Computed values

Task: estimate the DFT-HSE06 result for AlMnLa2O6 (P4/mmm, tetragonal).
Answer: net magnetic moment μ 0.40 μB per atom

Task: estimate the DFT-PBEsol result for PtRu2Zr3 (P4/mmm, tetragonal) (+1% biaxial strain in the (001) plane) (remark: doubtful).
Answer: total energy per atom referenced to zero strain 2.591 meV/atom

Task: estimate the r2SCAN+rVV10 result for C20H10N2 (P-1) (at 6 GPa).
Answer: calculated minimum direct band gap 0.636 eV

Task: estimate the DFT-PBEsol result for Ni3AuSe (Pm-3m).
Answer: formation energy per atom 0.40 eV per atom

Q: What does GW (G₀W₀@r2SCAN) give for carbon disulphide (Cmce, orthorhombic)?
A: The calculated VBM–CBM gap is 6.23 eV.

Task: estimate the r2SCAN+D3(BJ) result for Sn2HfS4Se2 (P-3m1, trigonal).
Answer: volume per atom 23.8 Å³ per atom

Task: estimate the DFT-r2SCAN result for CsKRhF6 (P3m1) (+3% shear strain between [0001] and [1-100]).
Answer: max. atomic spin moment m_s 0.749 μ_B, total energy per atom referenced to zero strain 0.542 meV/atom and shear stress σ_s 0.362 GPa

Task: estimate the PBE0 result for PuNaCO5 (P63/mmc, hexagonal) (+3.6% biaxial strain in the (11-20) plane, other dimensions held).
Answer: max. atomic spin moment m_s 2.432 μ_B